First-principles data

HSE gives CsBr2 (#12) a calculated Eg (direct) of 3.235 eV.
HSE predicts that MgCu2GeSe4 (I-42m) has a calculated Eg (direct) of 1.307 eV and a directional harmonic mean hole mass ⟨1/mh*⟩⁻¹ of 0.349 m0.
mBJ predicts that ZnHgSn2O6 (#146) (on the lattice of ZnHgPb2O6) has a calculated Eg (direct) of 1.288 eV.
LDA predicts that Ga2SSe2 (#8) has a calculated Eg (direct) of 0.541 eV.